Calculated properties

Task: estimate the DFT (PBEsol) result for AgLaMgCa [F-43m].
Answer: intrinsic resistivity at 300 K 34.9 uOhm cm